Computed values

DD-r²SCAN gives the Hf–F complex (Hf_Si–F_i) in α-quartz SiO2 (net spin 1 μB at charge 0 and 0 μB at charge -1, in a metastable form at charge 0) (remark: such values missed their lab check) a structural relaxation energy of the q = 0 state from the atomic positions of the q = -1 state of 1.90 eV, a SHR in charge state 0, from the geometry of charge state -1 of 50, an effective vibrational energy ħΩ of the charge 0 state along the 0/-1 configuration coordinate of 33 meV, a structural relaxation energy of the q = -1 state from the atomic positions of the q = 0 state of 2.24 eV, a SHR in charge state -1, from the geometry of charge state 0 of 65 and an effective vibrational energy ħΩ of the charge -1 state along the 0/-1 configuration coordinate of 31 meV.

HSE06 hybrid DFT gives Mg on Si's site in 3C-SiC (F-43m) (net spin 1 μB at charge -1 and 0 μB at charge -2) (remark: such values missed their lab check) a structural relaxation energy of the q = -1 state from the atomic positions of the q = -2 state of 0.37 eV, a SHR in charge state -1, from the geometry of charge state -2 of 5.2, an effective vibrational energy ħΩ of the charge -1 state along the -1/-2 configuration coordinate of 62 meV, a structural relaxation energy of the q = -2 state from the atomic positions of the q = -1 state of 0.43 eV, a SHR in charge state -2, from the geometry of charge state -1 of 5.7 and an effective vibrational energy ħΩ of the charge -2 state along the -1/-2 configuration coordinate of 70 meV.

r²SCAN with HSE06 band edges predicts that substitutional Co in Si (remark: unreliable, as a larger cell changes the relaxation energy greatly; this method missed its lab check on levels) has a lattice relaxation energy for electron capture by the +1 charge state of 0.16 eV.

r2SCAN meta-GGA gives Ti on Hf's site next to interstitial H in monoclinic HfO2 (P21/c) (net spin 1 μB at charge 0 and 0 μB at charge -1, in a metastable form at charge 0) (remark: one charge is never the lowest (negative U); such values missed their lab check) a structural relaxation energy of the q = 0 state from the atomic positions of the q = -1 state of 2.62 eV.